DFT results

At the r2SCAN meta-GGA level, the 193Ir Mössbauer spectrum of hafnium iridium silicide Hf4IrSi [P4/mcc] shows an isomer shift against Ir metal (Ir) of 2.25 mm/s. According to r2SCAN+rVV10, the 193Ir Mössbauer spectrum of lanthanum ruthenium iridium bromide La6RuIr2Br3 [C2/m] has an isomer shift against Ir metal (Ir) of 3.77 mm/s. According to r2SCAN meta-GGA, the 193Ir Mössbauer spectrum of LaNiIrGa2 [P4/nmm] has an isomer shift against Ir metal (Ir) of 0.02 mm/s. At the r2SCAN meta-GGA level, the 193Ir Mössbauer spectrum of Zr2IrPdCu2Al2 [P-4m2] shows an isomer shift against Ir metal (Ir) of 1.31 mm/s. At the r2SCAN meta-GGA level, the 193Ir Mössbauer spectrum of strontium titanium iridium oxide Sr2TiIrO6 [Fm-3m] shows an isomer shift against Ir metal (Ir) of -0.94 mm/s and a quadrupole splitting (Ir) of 0.00 mm/s. According to r2SCAN meta-GGA, the 193Ir Mössbauer spectrum of IrSbTe [P2_1/c] has an isomer shift against Ir metal (Ir) of -0.49 mm/s. At the r2SCAN meta-GGA level, the 193Ir Mössbauer spectrum of barium rhodium iridium oxide Ba3Rh2IrO9 [R-3m] shows an isomer shift against Ir metal (Ir) of -0.40 mm/s. According to r2SCAN+rVV10, the 193Ir Mössbauer spectrum of intermetallic Ba3IrPt [R-3m] has an isomer shift against Ir metal (Ir) of 2.17 mm/s. According to r2SCAN meta-GGA, the 193Ir Mössbauer spectrum of intermetallic Zr2IrGa2 [P4/mnc] has an isomer shift against Ir metal (Ir) of -0.09 mm/s. At the r2SCAN meta-GGA level, the 193Ir Mössbauer spectrum of strontium rhodium iridium silicide SrRhIrSi2 [I-4m2] shows an isomer shift against Ir metal (Ir) of 0.02 mm/s. According to r2SCAN meta-GGA, the 193Ir Mössbauer spectrum of copper rhodium iridium sulfide CuRhIrS4 [Imma] has an isomer shift against Ir metal (Ir) of -0.31 mm/s. At the r2SCAN meta-GGA level, the 193Ir Mössbauer spectrum of intermetallic Mg2Ir2Al3 [C2/m] shows an isomer shift against Ir metal (Ir) of 0.88 mm/s.